[optB88-vdW] cubic Rh3Ti (#221): average DOS within approximately ±0.2 eV of the Fermi level = 0.944 states/eV per atom, mean Fermi speed = 4.014 10⁵ m/s
[AFQMC] MgGeO3 (R32): atomization energy per atom = 5.112 eV/atom